With scalar-relativistic CCSD(T), we obtain for the B + Co system (two neutral atoms in free space) (lowest-energy state found, with respect to the isolated atoms) (remark: not checked against measurements) an interaction potential at an internuclear distance of 0.35 Å of 769.7 eV, an interaction potential at an internuclear distance of 0.4 Å of 549.2 eV, an interaction potential at an internuclear distance of 0.45 Å of 401.6 eV, an interaction potential at an internuclear distance of 0.5 Å of 295.6 eV, an interaction potential at an internuclear distance of 0.6 Å of 159.7 eV and an interaction potential at an internuclear distance of 0.7 Å of 86.52 eV.
With HSE06 on r2SCAN geometries (VASP), we obtain for arsenic substituting for silicon at a (0001) quadruple Shockley-type stacking fault, (4,4) in Zhdanov notation, in SiC (P6₃mc, No. 186) (4H polytype, Zhdanov notation read towards the Si face, charge state +1) (remark: not checked against measurements; uncertain by about 0.01 eV from the potential step across the fault) an energy change on moving the guest from a bulk cubic site on its lower-energy side of the polar fault to the site nearest the fault plane (negative if bound) of 0.132 eV and an energy change on moving the guest from a bulk cubic site on its lower-energy side of the polar fault to the lowest-energy site near the fault (negative if bound) of 0.089 eV.
Calculations on an O atom (neighbours Ga at 1.81 Å (which has 4 O), In at 2.07 Å (5 O), In at 2.14 Å (6 O)) in a-In–Ga–Zn–O with cation ratio In:Ga:Zn = 3:1:1 (pristine, quenched model 2, 1 eV broadening, energies calibrated against the measured ZnO peak) with r2SCAN with half a core hole (remark: such values missed their lab check; a learned potential made the glass) yield a leading-edge position of the O K-edge XAS at σ_abs = 0.25 Mb of 532.06 eV, a center of gravity of the O K-edge absorption from 528 to 548 eV of 538.87 eV, an energy position of peak 1 of 4 in the O K-edge X-ray absorption near-edge structure of 534.0 eV, an O K-edge absorption peak energy (2nd of 4 peaks) of 536.2 eV, a hν at O K-edge XAS peak 3 of 4 of 540.1 eV and an energy of the 4th of 4 peaks in the oxygen K-edge X-ray absorption spectrum of 544.2 eV.
Calculations on BN adsorbed on Ni/Si-terminated NiSi(111) with rev-vdW-DF2 yield a closest B(ads)–Ni(surf) contact of 1.99 angstrom, a closest B(ads)–Si(surf) contact of 2.00 angstrom, a closest N(ads)–Si(surf) contact of 1.80 angstrom and an intra-adsorbate B–N bond length of 1.40 angstrom.
Calculations on an In atom (bonded to 6 O; 2.66 Å from the defect) at interstitial H (charge -1; as a hydroxyl; nearest metals In at 2.6 Å, In at 2.7 Å, In at 2.7 Å, In at 2.8 Å and In at 2.9 Å) in In₂O₃ with an amorphous structure with r2SCAN (remark: such values missed their lab check, which had only other elements; a learned potential made the glass; it may ionize in a larger cell; metals trap two of the electrons, and in HSE06 such forms are almost never as stable as charge +1) yield a C_Q(¹¹⁵In) of 221 MHz and an asymmetry parameter of the nuclear quadrupole interaction of 0.66.
Calculations on CCOH/Rh(211) with r2SCAN+rVV10//rev-vdW-DF2 (remark: the same calculation in rev-vdW-DF2 missed its lab check; the slab's lower magnetic state isn't used) yield a formation energy referenced to gas-phase CH₄, H₂O and H₂ of 2.21 eV.
Calculations on the V + Tc system (two neutral atoms in free space) (lowest electronic state found, unrestricted calculation) with scalar-relativistic LDA (remark: unlike r2SCAN's) yield a number of spin-up minus spin-down electrons with the atoms 0.45 Å apart of 2 and a number of spin-up minus spin-down electrons with the atoms 0.5 Å apart of 2.
Calculations on indium-doped wurtzite AlN, 8.33% of cation sites, column-ordered along the c direction (stress-free conditions, Al₄₄In₄N₄₈ computational cell, concerted polarization reversal of the whole cell via the layered hexagonal geometry) with PBEsol (remark: not checked against measurements) yield a transition-state energy for polarization switching, relative to the initial polar state of 254.4 meV per formula unit, an energy difference between the reversed and initial states at fixed dopant positions of 0.0 meV per formula unit and a P_sp (half the switching charge along c) of 131.8 μC cm⁻².
Calculations on the reaction Si-O + HCl → Si-Cl + H-O of one molecule with one Si-O bond in organosilicate glass (SiCOH) with CH2 as a quarter of its bridges (modelled as Si32C16O48H32) (at one 1.63 Å bond picked for a low product, with the attacked Si bonded to 3 O and 1 C, and the leaving O to 2 Si at an angle of 148° to the bond, at the transition state) with r2SCAN+rVV10 (remark: the glass is a bond-switching model) yield a d(Si–O) between the attacked and leaving atoms of 2.14 angstrom, an internuclear distance r between the attacked silicon and the chlorine of the attacking molecule of 2.31 angstrom, a Cl(molecule)–H(transferred) distance of 2.05 angstrom and a r(leaving O···transferred H) of 0.99 angstrom.
Calculations on Li on Zn's site next to a vacancy of In in InGaZnO4 (P2/m) (with its cations ordered, on the In site with 6 O neighbours at a mean 2.19 Å, net spin 2 μB at charge -2 and 1 μB at charge -3) with HSE06 (remark: one charge is never the lowest (negative U); the pair isn't bound at some charges; such energies were too low in their lab check) yield a vertical emission energy for recombination of a conduction band electron with the defect in charge state -2 of 0.35 eV and a vertical hole photoionization energy of the defect in charge state -2 of 2.67 eV.
Calculations on a Li atom occupying a Zr lattice site in monoclinic ZrO₂ (energetically preferred configuration in each charge state) with r2SCAN (remark: a doubtful state; the supercell may bias an open shell's anisotropy; not checked against measurements) yield a biaxial strain coefficient of the formation energy, (001) plane, tensile strain positive, charge state q = 0 of -13 meV/% and a slope of defect formation energy vs. axial tensile strain, uniaxial stress in the [100] direction, q = 0 of -77 meV/%.
With ωB97M-V//ωB97X-D3(BJ), we obtain for the gas-phase reaction MoCl5 + cyclo[NHSiH2NHSiH2] → Mo(cyclo[NSiH2NHSiH2])Cl4 + HCl (second reactant: a molecular model of a silazane ring of two Si; surface modeled: silicon nitride) (remark: not checked against measurements; a structure keeps a stray imaginary mode) an enthalpy change of the reaction at 298 K of -55.8 kJ/mol, a ΔG_rxn (100 °C, 1 bar) of -44.6 kJ/mol, a ΔG_rxn (200 °C, 1 bar) of -41.0 kJ/mol, a ΔG_rxn (300 °C, 1 bar) of -37.4 kJ/mol and a ΔG_rxn (400 °C, 1 bar) of -33.8 kJ/mol.
With HSE06 + Boltzmann transport with a constant relaxation time, we obtain for V₃B₂ (P4/mbm, No. 127) (geometry optimized at the r²SCAN level) (remark: the same calculation in r2SCAN missed its lab check on Hall coefficients for a constant mean free path) an ordinary Hall coefficient R_0 at 295 K in a weak field parallel to a (negative for electron-like carriers) of 1.87 ×10⁻¹⁰ m³/C, a low-field ordinary R_H (295 K, H ∥ c) of 4.58 ×10⁻¹⁰ m³/C and an ordinary Hall coefficient R_0 in the weak-field limit at 295 K, averaged over directions (negative for electron-like carriers) of 2.77 ×10⁻¹⁰ m³/C.
Calculations on transition state 2 for aqueous-phase rupture of the Si–O bond by H₂O with NH₃ assistance in a Si(OSiH₃)₂(OH)-OSiH₃ cluster representing SiO₂ (3 further explicit waters, etchant at 1 mol/L, associative path; at this point: Si-O breaks) with ωB97M-V/SMD//B3LYP-D4 yield a Si(central)–O(leaving) Wiberg index of 0.20, an IAO atomic charge at the Si centre of 1.89 e and a partial charge on the leaving oxygen from intrinsic atomic orbital analysis of -1.06 e.
Calculations on CO adsorbed on hydroxylated monoclinic HfO2(-111), with 2.3 terminal OH and 2.3 bridging OH per nm² (coverage 0.76 per nm², intact) with RPA@PBEsol//r2SCAN+rVV10 (remark: not checked against measurements) yield a binding energy to the surface (negative if bound) of -0.44 eV.
Calculations on the elementary step Pt(CH₃)(CO)₂* → Pt(CH₃)(CO)* + CO* on Si-terminated PtSi(011) (b < a < c setting) with rev-vdW-DF2 yield a Pt-C separation at the saddle point for the dissociating bond of 3.06 angstrom, a magnitude of the TS imaginary frequency with the slab atoms held fixed of 49 1/cm, a net Bader charge of the adsorbate at the transition state of -0.72 e and a ZPE difference between transition state and initial state of -0.05 eV.
With LAK on r2SCAN geometries, we obtain for a Zn atom (bonded to 4 O; 3.41 Å from the defect) at an O vacancy (charge 0; the missing O was bonded to 1 In and 3 Zn; nearest metals In at 1.7 Å, Zn at 1.7 Å, Zn at 1.7 Å, Zn at 2.6 Å and Zn at 3.3 Å) in amorphous ternary oxide containing indium and zinc in a mole ratio of 1 to 1 (remark: such values missed their lab check; a learned potential made the glass) a ⁶⁷Zn quadrupole coupling constant (C_Q) of -9.4 MHz.
With transition-state theory on r2SCAN+rVV10, we obtain for the reaction [C4H9S]* + Mo(NtBu)2(NMe2)2 → NMe2* + [C4H9S]Mo(NtBu)2(NMe2) (Mo(NtBu)2(NMe2)2 = bis(tert-butylimido)bis(dimethylamido)molybdenum) at a full inhibitor layer of butanethiol (bound by BuSH → C4H9S* + ½ H2; 5.9 per nm²), less one molecule per cell, on clean Mo(110) surface (in-plane cell area 1.54 nm², pressure of the gas 10 Pa) (remark: not checked against measurements; an inhibitor lifts off the surface, over an unknown barrier; from a constrained structure, not a true saddle; its electronic state is in doubt; the final products' energy is unknown; with estimated vibrations) a log10 of the net rate per site in s⁻¹ at 150 °C, ignoring competing reactions of -72.0, a log10 of the net rate per site in s⁻¹ at 250 °C, ignoring competing reactions of -59.4 and a log10 of the net rate per site in s⁻¹ at 350 °C, ignoring competing reactions of -50.9.
With r2SCAN+rVV10, we obtain for a single Ta adatom on suspended single-layer 1H-MoS₂ in which one vertical S pair is replaced by O (at the transition state for crossing the sheet) a minimum Ta–Mo distance of 2.52 angstrom and a deformation energy of the sheet of 8.44 eV.
Calculations on vacancy-compensated Ba-doped Pca2₁ HfO₂, Ba on 3.12% of cation sites and vacancies on 1.56% of O sites (one Hf₃₁BaO₆₃ quasi-random supercell as a single-domain (001) film, equibiaxial strain of +2%, Voigt axes set with 1 on the long axis and 3 on the polarization vector counted from the fluorite structure) with LDA (remark: not checked against measurements) yield an effective piezoelectric coefficient d33,f of a clamped film along the film normal of -5.91 pm/V.
Calculations on a free-standing (001) film of 5 cation layers cut from tetragonal (P42/nmc) Hf0.5Zr0.5O2 (indexed on a 3.6 × 3.6 × 5.2 Å cell, Hf and Zr in alternate planes, bare) with r2SCAN+rVV10 (remark: this method missed its lab check) yield a (d_1,2 − d_bulk)/d_bulk for cation planes numbered from the surface (mean over both sides of the slab) of 1.9 % and a (d_2,3 − d_bulk)/d_bulk for cation planes numbered from the surface (mean over both sides of the slab) of 1.1 %.
Calculations on the reaction Cl* + H* → HCl(g) (recombinative desorption; both atoms leave one Si atom) with both atoms from the first of two neighbouring top atoms that aren't dimerised (SiH-Cl and SiH-H) on otherwise H-covered Si(001)-(2×1) with an in-plane strain of +1.5% (in-plane supercell area 2.44 nm²) with r2SCAN+rVV10 (remark: this method missed its lab check on barriers) yield a forward activation energy of 2.72 eV and a reverse barrier from the adsorbed products of 0.49 eV.
With r2SCAN+rVV10, we obtain for oxygen-deficient Al-doped rutile TiO₂ (2 Ti-site Al and 1 O vacancy in 8 f.u.) (most energetically favorable configuration examined, (100) film with -1% biaxial misfit strain, symmetry P1) (remark: not checked against measurements) a strain energy referenced to the fully relaxed, stress-free cell of 5.6 meV per formula unit and a ½(σ_11 + σ_22) in the film plane (positive when tensile) of -3.0 GPa.
With r2SCAN, we obtain for the midpoint of the slip by 1/6[11-2] on (111) in a random fcc Ir0.667Ru0.333 alloy (without segregation) (remark: rough) a fault-normal expansion of 0.06 angstrom.